Q: What does HSE06 give for the (110) surface of Cs3IrH6 (Fm-3m) (9.5 Å film)?
A: The theoretical E$_{gap}$ is 2.52 eV.

Task: estimate the SCAN+rVV10 result for K$_2$TaNbO$_6$ (Fm$\bar{3}$m).
Answer: theoretical E$_{gap}$ 2.20 eV
In the lab, KTa0.5Nb0.5O3 (alloy) shows a band gap of 3.6 eV.

Task: estimate the HISS result for the La$_2$NSeF(110) surface (C2/m) (7.6 Å thick) (remark: doubtful: the cells may differ in a second way, such as a distortion that only some of them made, so their differences needn't come from the stated change).
Answer: theoretical E$_{gap}$ 2.86 eV

Q: What does BEEF-vdW give for the Ir$_2$CoZn(110) surface (P4mm) (5.7 Å thick)?
A: The theoretical E$_{gap}$ is 0.00 eV.

Q: What does HSE06 give for K$_2$PbSSe (P2$_1$/m)?
A: The theoretical E$_{gap}$ is 1.73 eV.

Q: What does r2SCAN+D3(BJ) give for Ta$_3$NbS$_8$ (R3m)?
A: The theoretical E$_{gap}$ is 0.00 eV.

Task: estimate the HSEsol result for the (110) surface of YScN2 (I41/amd) (13.3 Å film).
Answer: theoretical E$_{gap}$ 1.43 eV

Task: estimate the optPBE-vdW result for the La$_2$YSb$_2$(101) surface (P4/mbm) (7.7 Å thick) (remark: doubtful: so small a gap may close between the k-points).
Answer: theoretical E$_{gap}$ 0.02 eV

Q: What does r2SCAN give for a (10-10) film of WTi2O6 (about 13 Å thick (on the ordered crystal's own axes), with Nb for the outermost Ti)?
A: The theoretical E$_{gap}$ is 0.00 eV.

Q: What does HISS+SOC give for the half-Heusler LiZnAs(110) surface (16.6 Å thick)?
A: The theoretical E$_{gap}$ is 1.82 eV.
In experiments on bulk LiZnAs (F-43m), the band gap is 1.51 eV.

Task: estimate the HSE06 result for Sr4PbS5 (I4/mmm).
Answer: theoretical E$_{gap}$ 1.98 eV

Task: estimate the LDA result for the YCu$_2$Ga$_2$(100) surface (P4/nmm) (8.1 Å thick).
Answer: theoretical E$_{gap}$ 0.00 eV